Computed values

r2SCAN + spin-orbit coupling predicts that holes in Y2CuInS4 in Cmcm (remark: The undoped crystal's own electrons and holes change the coefficient by 10 μV/K or more up to 10¹⁸ per cm³ at 900 K, and the second set's often at heavier doping and lower temperature too. Those values hang on the gap, and on giving electrons and holes the same relaxation time. r2SCAN usually makes a gap too narrow. HSE06 gives these bands a gap of 1.35 eV) has a thermoelectric power (TEP) at 900 K with doping of 1e+18 per cubic centimetre of 275 μV K⁻¹, a thermoelectric power (TEP) at 900 K with doping of 1e+19 per cubic centimetre of 426 μV K⁻¹, a thermoelectric power (TEP) at 900 K with doping of 1e+20 per cubic centimetre of 246 μV K⁻¹ and a thermoelectric power (TEP) at 900 K with doping of 1e+21 per cubic centimetre of 108 μV K⁻¹.

HSE06 + spin-orbit coupling gives hole carriers in Ca₄GeS₅ in I4 a thermoelectric power (TEP) at 900 K with doping of 1e+18 per cubic centimetre of 703 μV K⁻¹, a thermoelectric power (TEP) at 900 K with doping of 1e+19 per cubic centimetre of 504 μV K⁻¹, a thermoelectric power (TEP) at 900 K with doping of 1e+20 per cubic centimetre of 305 μV K⁻¹ and a thermoelectric power (TEP) at 900 K with doping of 1e+21 per cubic centimetre of 99 μV K⁻¹.

r2SCAN + spin-orbit coupling gives electron transport in ordered Ba₀.₇₅Sr₀.₂₅S in Cmmm a thermoelectric power (TEP) at 900 K with doping of 1e+18 per cubic centimetre of -647 μV K⁻¹, a thermoelectric power (TEP) at 900 K with doping of 1e+19 per cubic centimetre of -449 μV K⁻¹, a thermoelectric power (TEP) at 900 K with doping of 1e+20 per cubic centimetre of -255 μV K⁻¹ and a thermoelectric power (TEP) at 900 K with doping of 1e+21 per cubic centimetre of -95 μV K⁻¹.

HSE06 + spin-orbit coupling predicts that electron transport in SSe₂Zn₃ in Cc has a thermoelectric power (TEP) at 900 K with doping of 1e+18 per cubic centimetre of -402 μV K⁻¹, a thermoelectric power (TEP) at 900 K with doping of 1e+19 per cubic centimetre of -212 μV K⁻¹ and a thermoelectric power (TEP) at 900 K with doping of 1e+20 per cubic centimetre of -73 μV K⁻¹.

r2SCAN + spin-orbit coupling predicts that hole carriers in B₆Yb in Pm-3m (remark: The undoped crystal's own electrons and holes change the coefficient by 10 μV/K or more up to 10²¹ per cm³ at 300 K, up to 10²¹ at 600 K and up to 10²¹ at 900 K, and the second set's often at heavier doping and lower temperature too. Those values, of which some even have their sign reversed, hang on the gap, and on giving electrons and holes the same relaxation time. r2SCAN usually makes a gap too narrow; The holes are so heavy that they may hop rather than move in bands, which the calculation assumes) has a thermoelectric power (TEP) at 900 K with doping of 1e+18 per cubic centimetre of -91 μV K⁻¹, a thermoelectric power (TEP) at 900 K with doping of 1e+19 per cubic centimetre of -91 μV K⁻¹, a thermoelectric power (TEP) at 900 K with doping of 1e+20 per cubic centimetre of -92 μV K⁻¹ and a thermoelectric power (TEP) at 900 K with doping of 1e+21 per cubic centimetre of -98 μV K⁻¹.

r2SCAN + spin-orbit coupling gives electron transport in lithiowodginite (LiO₈Ta₃) a thermoelectric power (TEP) at 900 K with doping of 1e+18 per cubic centimetre of -728 μV K⁻¹, a thermoelectric power (TEP) at 900 K with doping of 1e+19 per cubic centimetre of -530 μV K⁻¹, a thermoelectric power (TEP) at 900 K with doping of 1e+20 per cubic centimetre of -332 μV K⁻¹ and a thermoelectric power (TEP) at 900 K with doping of 1e+21 per cubic centimetre of -142 μV K⁻¹.

HSE06 + spin-orbit coupling gives hole carriers in CInZr₂ MAX phase in P6₃/mmc a thermoelectric power (TEP) at 900 K with doping of 1e+18 per cubic centimetre of 7 μV K⁻¹, a thermoelectric power (TEP) at 900 K with doping of 1e+19 per cubic centimetre of 7 μV K⁻¹, a thermoelectric power (TEP) at 900 K with doping of 1e+20 per cubic centimetre of 7 μV K⁻¹ and a thermoelectric power (TEP) at 900 K with doping of 1e+21 per cubic centimetre of 10 μV K⁻¹.

HSE06 + spin-orbit coupling predicts that holes in Mg2InSbO6 in R3 has a thermoelectric power (TEP) at 900 K with doping of 1e+18 per cubic centimetre of 882 μV K⁻¹, a thermoelectric power (TEP) at 900 K with doping of 1e+19 per cubic centimetre of 683 μV K⁻¹, a thermoelectric power (TEP) at 900 K with doping of 1e+20 per cubic centimetre of 485 μV K⁻¹ and a thermoelectric power (TEP) at 900 K with doping of 1e+21 per cubic centimetre of 286 μV K⁻¹.

r2SCAN + spin-orbit coupling predicts that hole carriers in H₁₀Mg₃Sr₂ in C2/m has a thermoelectric power (TEP) at 900 K with doping of 1e+18 per cubic centimetre of 732 μV K⁻¹, a thermoelectric power (TEP) at 900 K with doping of 1e+19 per cubic centimetre of 534 μV K⁻¹, a thermoelectric power (TEP) at 900 K with doping of 1e+20 per cubic centimetre of 337 μV K⁻¹ and a thermoelectric power (TEP) at 900 K with doping of 1e+21 per cubic centimetre of 147 μV K⁻¹.

r2SCAN + spin-orbit coupling gives electrons in AgIn3P2Te2 in P-4m2 (remark: The undoped crystal's own electrons and holes change the coefficient by 10 μV/K or more up to 10¹⁸ per cm³ at 600 K and up to 10¹⁹ at 900 K, and the second set's often at heavier doping and lower temperature too. Those values hang on the gap, and on giving electrons and holes the same relaxation time. r2SCAN usually makes a gap too narrow. HSE06 gives these bands a gap of 0.60 eV) a thermoelectric power (TEP) at 900 K with doping of 1e+18 per cubic centimetre of -123 μV K⁻¹, a thermoelectric power (TEP) at 900 K with doping of 1e+19 per cubic centimetre of -140 μV K⁻¹ and a thermoelectric power (TEP) at 900 K with doping of 1e+20 per cubic centimetre of -111 μV K⁻¹.

r2SCAN + spin-orbit coupling gives electron transport in Se₂Si in I4/mcm a thermoelectric power (TEP) at 900 K with doping of 1e+18 per cubic centimetre of -609 μV K⁻¹, a thermoelectric power (TEP) at 900 K with doping of 1e+19 per cubic centimetre of -413 μV K⁻¹, a thermoelectric power (TEP) at 900 K with doping of 1e+20 per cubic centimetre of -236 μV K⁻¹ and a thermoelectric power (TEP) at 900 K with doping of 1e+21 per cubic centimetre of -128 μV K⁻¹.

r2SCAN + spin-orbit coupling gives electron transport in BiSe₂ in C2/m (remark: The undoped crystal's own electrons and holes change the coefficient by 10 μV/K or more up to 10¹⁹ per cm³ at 900 K, and the second set's often at heavier doping and lower temperature too. Those values hang on the gap, and on giving electrons and holes the same relaxation time. r2SCAN usually makes a gap too narrow. HSE06 gives these bands a gap of 0.99 eV) a thermoelectric power (TEP) at 900 K with doping of 1e+18 per cubic centimetre of -251 μV K⁻¹, a thermoelectric power (TEP) at 900 K with doping of 1e+19 per cubic centimetre of -394 μV K⁻¹, a thermoelectric power (TEP) at 900 K with doping of 1e+20 per cubic centimetre of -235 μV K⁻¹ and a thermoelectric power (TEP) at 900 K with doping of 1e+21 per cubic centimetre of -87 μV K⁻¹.

HSE06 + spin-orbit coupling predicts that holes in Ba2La2O5 in Pnma has a thermoelectric power (TEP) at 900 K with doping of 1e+18 per cubic centimetre of 775 μV K⁻¹, a thermoelectric power (TEP) at 900 K with doping of 1e+19 per cubic centimetre of 576 μV K⁻¹, a thermoelectric power (TEP) at 900 K with doping of 1e+20 per cubic centimetre of 378 μV K⁻¹ and a thermoelectric power (TEP) at 900 K with doping of 1e+21 per cubic centimetre of 177 μV K⁻¹.

r2SCAN + spin-orbit coupling gives hole carriers in Cd₂SeTe₂Zn in Cmc2₁ a thermoelectric power (TEP) at 900 K with doping of 1e+18 per cubic centimetre of 628 μV K⁻¹, a thermoelectric power (TEP) at 900 K with doping of 1e+19 per cubic centimetre of 433 μV K⁻¹, a thermoelectric power (TEP) at 900 K with doping of 1e+20 per cubic centimetre of 246 μV K⁻¹ and a thermoelectric power (TEP) at 900 K with doping of 1e+21 per cubic centimetre of 89 μV K⁻¹.

r2SCAN + spin-orbit coupling gives electrons in CaMg2As2 in P-3m1 a thermoelectric power (TEP) at 900 K with doping of 1e+18 per cubic centimetre of -686 μV K⁻¹, a thermoelectric power (TEP) at 900 K with doping of 1e+19 per cubic centimetre of -488 μV K⁻¹, a thermoelectric power (TEP) at 900 K with doping of 1e+20 per cubic centimetre of -291 μV K⁻¹ and a thermoelectric power (TEP) at 900 K with doping of 1e+21 per cubic centimetre of -110 μV K⁻¹.

HSE06 + spin-orbit coupling gives electron transport in Ag₄Sb₂Sr in R-3m a thermoelectric power (TEP) at 900 K with doping of 1e+18 per cubic centimetre of -34 μV K⁻¹, a thermoelectric power (TEP) at 900 K with doping of 1e+19 per cubic centimetre of -35 μV K⁻¹, a thermoelectric power (TEP) at 900 K with doping of 1e+20 per cubic centimetre of -37 μV K⁻¹ and a thermoelectric power (TEP) at 900 K with doping of 1e+21 per cubic centimetre of -43 μV K⁻¹.